Calculated properties

According to DFT (r2SCAN), BiSb2O6 in C2/c has a density of 7.76 g/cm³, an energy above competing phases of 6 meV/atom and a cohesive energy of 4.22 eV/atom.